Compound & Space group & System & Theory & Remark & Transition level above valence band (+5/+4) [eV] \\
\hline
monoclinic hafnia & #14 & Cu interstitial complexed with N on the O site (Cu$_{i}$–N$_{O}$) & PBE0 & N_O–Cu_i(+5) may not be converged & 1.24 \\